[r2SCAN] LuTa4Re3Os2 in R-3m, rhombohedral: theoretical density = 18.56 g/cm3, formation energy ΔE_cp relative to the most competing phases = 78 meV atom⁻¹, cohesive energy per atom = 7.92 eV/atom, density of states at the Fermi energy = 0.19 per eV per atom